r²SCAN+rVV10 predicts that Sc2ZrCo3 (space group P4/mmm) has a net magnetization of 0.2 μB/atom.
r2SCAN predicts that orthorhombic Co$_3$IrAl$_2$Ga$_2$ (space group Pmmm) has a net magnetization of 0.1 μB/atom.
r2SCAN predicts that cubic VCrMnGe (space group F$\bar{4}$3m) (remark: doubtful) has a net magnetization of 0.5 μB/atom.
HSE06 predicts that orthorhombic Pt$_3$Ni$_7$(1 1 0) surface (space group Pmm2) (8.4 Å film) (remark: doubtful: the cells may be in different spin or electronic states, so their differences needn't come from the stated change) has a net magnetization of 0.8 μB/atom.
PBEsol gives monoclinic Fe$_5$Sn(1 1 0) surface (space group C2/m) (14.2 Å film) a net magnetization of 2.0 μB/atom.
PBEsol gives tetragonal KNa$_2$CrO$_4$(1 0 0) surface (space group I$\bar{4}$2m) (11.5 Å film) a net magnetization of 0.1 μB/atom.
LDA gives KH2NiPO5 (space group Pmn21) a net magnetization of 0.2 μB/atom.
rMGGAC gives a film with its surfaces parallel to the (001) planes of Cr$_2$TeO$_6$ (about 9 Å thick) a net magnetization of 0.4 μB/atom.